With PET-MAD-S 1.6 (machine-learned potential), we obtain for KCsH₂Cl₄ (I422) a shear modulus (Hill average) of 5.03 GPa, a Young's modulus (Hill average) of 13.54 GPa, an elastic constant C11 of 20.34 GPa, an elastic constant C12 of 16.56 GPa, an elastic constant C13 of 10.36 GPa and an elastic constant C33 of 18.80 GPa. With HSE06, we obtain for Au5PS4Cl2 (Cm) (on the lattice of Ag5PS4Cl2) a calculated band gap of 1.7 eV. With LDA, we obtain for Ni₂BeSi (P4/mmm) a lowest optical phonon at the zone centre (negative if imaginary) of 158.1 cm⁻¹. Calculations on TaTi₄C₅ (I4/m) (cell parameters taken from Zr₄TaC₅) with GGA-PBEsol yield a bulk modulus of 113 GPa. With PET-OMAD-S+D3(BJ) (machine-learned potential), we obtain for C₄Cl₃CoO₄Si (R3) a volume of 19 Å³ per atom. Calculations on Pd₂B (I4/mcm) with PET-OMat-S (machine-learned potential) yield a formation energy of -0.1 eV per atom. With HSE06, we obtain for Mn3Pt (Pm-3n) (remark: not the ground state) a density of states within about 0.2 eV of the Fermi level of 0.380 states/eV per atom, a spin polarisation near the Fermi level of -38.30 %, a shear modulus (Hill average) of 30.62 GPa, a Young's modulus (Hill average) of 83.51 GPa, an elastic constant C11 of 208.5 GPa and an elastic constant C12 of 49.03 GPa. Calculations on UNI (P4/nmm) with MS-B86bl yield a net magnetic moment of 0.7 μB per atom.